Ga₃P₂As (space group #156) (under uniaxial strain of +2.25% in the [0001] direction) was studied in DFT-LDA, where its mean transverse strain equals -0.394 %.